First-principles data

## 4H-germanium in P63/mmc, (0001) surface, d_slab = 20.0 Å, hydrogen termination
GGA-PBE results
film thickness t between the outermost non-hydrogen atom centers: 17.38 Å
minimum interatomic distance excluding H atoms: 2.480 Å

## monoclinic hafnium trisulfide in P21/m, two-dimensional crystal, 3L
PBE0@PBE results
VBM depth below vacuum: 6.82 eV

## stibnite antimony trisulfide in Pnma
r2SCAN+D3(BJ) results
calculated smallest valence-to-conduction band gap at the same k-point: 1.589 eV
lab value: smallest direct gap 1.72 eV (single crystal, direct, optical absorption)

## zinc germanium arsenide, (110)-oriented film, approx. thickness 8 Å, Bi instead of the outermost As
LAK results
VBM depth below vacuum: 4.45 eV

## hexagonal MoSSe in P-6m2, neutral Se-on-Mo antisite (next to 6 Se), 24-atom supercell
PBE+D3(BJ) results
calculated energy separation between the highest filled and lowest empty states: 0.000 eV

## rhombohedral GeBiTe2 in R-3m
GGA-PBEsol results
ΔH_f: -0.06 eV per atom

## willemite-II silicon nitride, B on the Si site, 1/12 substitution
r²SCAN results
total spin magnetic moment of the cell: 0.999 μB
maximum site-projected spin moment: 0.083 μB

## bismuth, (11-20)-oriented film, approx. thickness 12 Å, Sn instead of the outermost Bi
GGA-PBE results
density of electronic states g(E) within roughly 0.2 eV on either side of the Fermi level: 0.579 states/eV per atom

## NbWO4 in Cm, sheet, 2 layers
PBE+D3(BJ) results
cleaving energy: 0.50 J/m^2

## hexagonal niobium diboride, neutral Nb-site vacancy, 24-atom supercell
GGA-PBEsol results
average outward displacement of the defect's nearest neighbors: -0.043 Å
maximum atomic displacement in the host lattice: 0.044 Å

## monoclinic TeSeO6 in C2
DFT-LDA results
calculated energy gap: 2.14 eV

## TiSiC2 in R3m, neutral C interstitial, 28-atom cell, from the pure elements
LAK results
remark: doubtful: it includes the strain energy of another functional's geometry
ΔE_f: 3.13 eV

## hexagonal pentatitanium trisilicide in P63/mcm, Ge on the Si site, 8.33% Ge doping
GGA-PBE results
density of electronic states g(E) within roughly 0.4 eV on either side of the Fermi level: 0.720 states/eV per atom

## trigonal B2NP in P3m1, (11-20) surface, 8.6 Å thick film
HSE results
calculated smallest valence-to-conduction band gap at the same k-point: 1.677 eV

## Cs2AgInBr2Cl4 in I4/mmm
MACE-MPA-0 (machine-learned potential) results
B_0: 18 GPa

## trigonal Au5CoSn6 in P-3m1, neutral Au-site vacancy (site 3 of 3), 36-atom supercell
GGA-PBEsol results
average outward displacement of the defect's nearest neighbors: -0.110 Å
maximum atomic displacement in the host lattice: 0.141 Å

## trigonal BaCd2SbBi in P3m1, (11-20) surface, 7.4 Å thick film
revPBE results
remark: doubtful: it includes the strain energy of another functional's geometry
surface energy γ: 0.36 J/m^2

## Ga2SSe in P-6m2
MACE-MPA-0+D3(BJ) (machine-learned potential) results
average volume per atom: 23.5 Å³/atom

## Ni2Cu5 in C2/m, (100) surface, 4.0 Å film
GGA-PBE results
remark: doubtful
density of electronic states g(E) within roughly 0.2 eV on either side of the Fermi level: 0.942 states/eV per atom

## Sr2ZrTiO6 in I4/m, (100) surface, 5.6 Å film
rigid-ion Morse (force field) results
surface energy γ: 1.52 J/m^2

## orthorhombic chromium tetraboride in Immm
SevenNet-0 (machine-learned potential) results
ΔH_f: -0.37 eV per atom

## monoclinic Mg2ZnSi3N6 in Cm
PBE+D3 results
calculated energy gap: 1.35 eV

## FeSb in P63/mmc, (10-10) surface, 13.7 Å film
GGA-PBEsol results
calculated energy gap: 0.00 eV

## monoclinic GeSi2 in C2/m, neutral Si-site vacancy (next to 2 Ge and 2 Si), -3% biaxial strain in the (001) plane (cubic {311}), 36-atom supercell
GFN1-xTB (tight binding) results
calculated energy separation between the highest filled and lowest empty states: 0.000 eV